Calculated properties

Compound  Space group  Case  Method  Remark  Result
K2HgSiTe4  I-42m  Bi-for-Hg substitution, on 1 of 4 sublattice sites  hybrid DFT (HSE06)  -  calculated widest gap near the Fermi level 1.453 eV; calculated gap between filled and empty levels 0.000 eV
La2RuPd  Fm-3m  (110) surface, 7.5 Å thick layer  optB88-vdW  -  work function 3.41 eV
Mn3Ni  I4/mmm  -  AM05  doubtful: the cell isn't fully relaxed  formation energy -0.02 eV/atom
Ca2Au2Cu  Immm  (100) surface, 6.3 Å film  TM  doubtful: it includes the strain energy of another functional's geometry  surface energy 1.10 J/m2
W3MoS5Te3  Pm  neutral S vacancy (site 5 of 5), 24-atom supercell, elemental reference states  optB88-vdW  doubtful: it includes the strain energy of another functional's geometry  formation energy 3.87 eV
Pt3PdTe8  C2/m  neutral Pd-on-Te antisite defect (site 3 of 3), 36-atom host supercell  HISS  doubtful: the cell, or its vacuum, may be too small for this result  density of states within about 0.4 eV of the Fermi level 0.234 states/eV per atom
Ba2Al3  P-1  -  vdW-DF2  -  density of states within about 0.4 eV of the Fermi level 0.626 states/eV per atom
Mn2CrGeS6  R3  -  DFT-PBEsol  -  lattice constant a 5.876 Å; lattice constant c 15.68 Å
Ga7P4As3  Cm  Hg-for-Ga substitution (site 7 of 7), on 1 of 14 sublattice sites  DFT (r2SCAN)  -  substitution energy 2.00 eV
TiPt4Pd3Si8  Pm  Ga-for-Pt substitution (site 3 of 4), on 1 of 8 sublattice sites  hybrid DFT (HSE06)  -  substitution energy 2.59 eV
LuPo  Fm-3m  -  r2SCAN+D3(BJ)  -  density of states within about 0.4 eV of the Fermi level 0.648 states/eV per atom
La2Cr2C3  C2/m  Cu-for-Cr substitution, on 1 of 8 sublattice sites  mBEEF  doubtful: it includes the strain energy of another functional's geometry  substitution energy 0.79 eV
Na2CdPbO4  P2/m  Al-for-Pb substitution, on 1 of 4 sublattice sites  r2SCAN+rVV10  -  net spin moment of the cell 1 μB; largest spin moment on one atom 0.226 μB
AuSn3Sb  P21/c  (100) surface, 9.6 Å thick layer  DFT-PBEsol  -  work function 4.30 eV
AgRh5Se8  F-43m  -  DFT-PBEsol  -  bulk modulus 111 GPa
Nb3MoN4  P-6m2  C-for-N substitution (next to 6 Nb), on 1 of 16 sublattice sites  hybrid DFT (HSE06)  -  substitution energy 0.93 eV
Pb4Sn4S4TeSe3  Cm  -  DFT (r2SCAN)  -  formation energy -0.51 eV/atom
VPd3  Pm-3m  Bi-for-Pd substitution, on 1 of 24 sublattice sites  MACE-MPA-0 (machine-learned potential)  -  substitution energy 1.06 eV
Ni3AsS  Pmc21  (010) surface, 12.9 Å film  DFT-PBEsol  -  calculated band gap 0.00 eV
CsAgTeS3  P21/c  Mg-for-Ag substitution, on 1 of 4 sublattice sites  DFT (LDA)  doubtful  net spin moment of the cell 0.006 μB; largest spin moment on one atom 0.001 μB
rhombohedral LaGaO3  R-3c  Ba substituting for La, 1 in 8  PET-OMat-S+D3(BJ) (machine-learned potential)  -  substitution energy 3.15 eV
La2Ir4CuAs3  P-4m2  -  hybrid DFT (HSE06)  -  density of states within about 0.4 eV of the Fermi level 0.259 states/eV per atom
Hf3Ti2W  Cmmm  -  r2SCAN+SOC  doubtful: the cell and its end members may not have kept one structure  energy of mixing from Ti5W and Hf5W in the Cmmm structure 37.37 meV/atom
ordered FeGe0.5Si0.5  P4/mmm  (110) surface, 7.9 Å thick layer  DFT-PBEsol  -  work function 4.86 eV